Computed values

r²SCAN+rVV10 predicts that the band of the Si-O stretch of OH bonded to Si (mixed with the motion of the slab's own bonds; 4 modes per cell) at the reacting site before the step Mg-O-H* + HfCl4 → Mg-O-HfCl3* + HCl (earlier: MgCp2 binds at O-H and loses Cp as CpH, then H2O replaces the grafted group's Cp with OH, releasing CpH) on α-cristobalite SiO2(101) with 4.9 single silanols per nm² (1.6 nm² cell) (remark: such values missed their lab check in r2SCAN+rVV10; other bonds also changed, which the equation doesn't show) has a harmonic vibrational frequency of the band's lowest mode of 888 1/cm, a highest harmonic normal-mode frequency within the band of 922 1/cm, a harmonic infrared absorption frequency for surface-normal polarisation of 919 1/cm and a harmonic vibrational frequency (E ∥ surface) of 898 1/cm. r²SCAN+rVV10 gives the band of the bend of SiH bonded to Ge and two Si (2 modes per cell) beside the reacting site before the step GeH4(g) → GeH3* + H* (at two bonded surface atoms (bare Ge and bare Ge)) on Si(110) slab with H atoms on the remaining surface sites (simulation cell of 1.3 nm²) a harmonic vibrational frequency of the band's lowest mode of 609 1/cm and a highest harmonic normal-mode frequency within the band of 639 1/cm. r²SCAN+rVV10 gives the band of the skeletal bend at C bonded to O and W (mixed with the skeletal bend at C bonded to O, two Ru and W; skeletal bend at W bonded to five C and four Ru; the lower in wavenumber of 2 such; 2 modes per cell) at the reacting site after the step W(CO)6 → W(CO)5* + CO* on bare Ru(0001) (1.0 nm² cell) (remark: such values missed their lab check in r2SCAN+rVV10; the product may have lower forms) a harmonic vibrational frequency of the band's lowest mode of 367 1/cm and a highest harmonic normal-mode frequency within the band of 376 1/cm. r²SCAN+rVV10 gives the band of the rock of CH3 bonded to Al (the higher in wavenumber of 2 such; 2 modes per cell) at the reacting site after the step O-SiMe3* + AlMe3 → O-AlMe2* + SiMe4 (earlier: SiMe3(NMe2) binds at O-H and loses NMe2 as HNMe2) on hydroxyl-terminated α-Al<sub>2</sub>O<sub>3</sub>(0001) (15.3 μ-OH/nm²) (simulation cell of 1.4 nm²) (remark: such values missed their lab check in r2SCAN+rVV10; the product may have lower forms) a harmonic vibrational frequency of the band's lowest mode of 712 1/cm, a highest harmonic normal-mode frequency within the band of 740 1/cm, a harmonic infrared absorption frequency for surface-normal polarisation of 712 1/cm and a harmonic vibrational frequency (E ∥ surface) of 728 1/cm. r²SCAN+rVV10 predicts that the band of the rock of CH3 bonded to Si (mixed with the torsion of OH bonded to Si; the 3rd highest in wavenumber of 3 such; 3 modes per cell) at the reacting site after the step O-H* + SiMe3(NMe2) → O-SiMe3* + HNMe2 on β-Si<sub>3</sub>N<sub>4</sub>(0001) with 6.0 OH/nm² and 6.0 NH/nm² (simulation cell of 1.5 nm²) (remark: such values missed their lab check in r2SCAN+rVV10; the product may have lower forms; less sure, as it couples to atoms that were held) has a harmonic vibrational frequency of the band's lowest mode of 665 1/cm and a highest harmonic normal-mode frequency within the band of 689 1/cm.